Simulation summary

Pb3O4 [P42/mbc], Cr substituting for Pb (6-fold site), 1 in 12
functional: r2SCAN+rVV10
substitutional energy: -2.94 eV

LaNiGe3 [I4mm], Si substituting for Ge (5-fold site), 1 in 15
functional: optB86b-vdW
remark: doubtful: it includes the strain energy of another functional's geometry
substitutional energy: 0.02 eV

AlMg6Zn [C2/m], gallium substituting for zinc (Ga(Zn)), 1 in 4
functional: r²SCAN
substitutional energy: -0.14 eV

A15 GeMo3 [Pm-3n], rhodium substituting for molybdenum (Rh(Mo)), 1 in 24
functional: r²SCAN
substitutional energy: 0.70 eV

2H-TaSe2 [P63/mmc], Sc substituting for Ta, 1 in 8
functional: HSE06+D3(BJ)
substitutional energy: -1.25 eV

Al9Mo3Ti4 [P4/mmm], tungsten substituting for titanium (W(Ti)) (site 2 of 3), 1 in 8
functional: HSE
remark: doubtful: it includes the strain energy of another functional's geometry
substitutional energy: 1.17 eV

P2Se [P21/m], S substituting for P (next to 3 P), 1 in 16
functional: HSE06+D3(BJ)
substitutional energy: 0.78 eV

Mg4Pt5Al [P4/mmm], In substituting for Al, 1 in 4
functional: r2SCAN+SOC
remark: doubtful: it includes the strain energy of another functional's geometry
substitutional energy: 1.85 eV